First-principles data

compound	symmetry	case	method	remark	result
diamond cubic elemental silicon	Fd-3m	neutral silicon self-interstitial, supercell size: 32 atoms	SCC-DFTB (tight binding)	doubtful	net spin moment of the cell 0.221 μB; largest spin moment on one atom 0.098 μB
monoclinic caustic soda	-	neutral hydrogen self-interstitial, supercell size: 24 atoms	DFT-PBEsol	doubtful	net spin moment of the cell 0.375 μB; largest spin moment on one atom 0.036 μB
4H-stannic selenide	-	indium atom occupying a tin lattice site, (0001)-oriented, in-plane biaxial strain of -3%, 1 of 8 sites doped	DFT (LDA)	doubtful	net spin moment of the cell 0.245 μB; largest spin moment on one atom 0.018 μB
monoclinic LaYNb2O8	C2	rhenium atom occupying a niobium lattice site (site 2 of 2), 1 out of 4	BLYP+U	-	net spin moment of the cell 2.001 μB; largest spin moment on one atom 1.403 μB
benitoite-type BaTiSi3O9	-	neutral barium self-interstitial, supercell size: 28 atoms	DFT-PBEsol	doubtful: the moment doesn't fit the electron count, so bands are partly filled on this k-mesh	net spin moment of the cell 1.29 μB; largest spin moment on one atom 1.086 μB
hexagonal disodium peroxide (NaO)	P-62m	neutral vacant sodium site (site 2 of 2), supercell size: 36 atoms	RPBE	-	net spin moment of the cell 0.984 μB; largest spin moment on one atom 0.130 μB
orthorhombic GeSn3PO7	Pmm2	dopants on mutually distant sites	DFT (LDA)	doubtful: the moment doesn't fit the electron count, so bands are partly filled on this k-mesh	net spin moment of the cell 0.561 μB; largest spin moment on one atom 0.211 μB
monoclinic ZnPS3	C2/m	neutral zinc antisite on the phosphorus site, supercell size: 30 atoms	revPBE+D3(BJ)	-	net spin moment of the cell 0.958 μB; largest spin moment on one atom 0.186 μB
tetragonal Cs2LiInCl4	P4mm	sulfur atom occupying a chlorine lattice site (next to 1 Li), 1 out of 16	PBE+D3	-	net spin moment of the cell 1 μB; largest spin moment on one atom 0.774 μB
rhombohedral Co4GeSi3	R3	neutral vacant germanium site, supercell size: 32 atoms	DFT-PBE	doubtful: the moment doesn't fit the electron count, so bands are partly filled on this k-mesh	net spin moment of the cell 3.864 μB; largest spin moment on one atom 0.452 μB
tetragonal MgZnO2	P-4m2	neutral vacant magnesium site, supercell size: 32 atoms	DFT (LDA)	-	net spin moment of the cell 2 μB; largest spin moment on one atom 0.240 μB
orthorhombic Na3AlP2	Ibam	tellurium atom occupying a phosphorus lattice site, 6.25% Te-doped	DFT-HSE06	doubtful	net spin moment of the cell 1 μB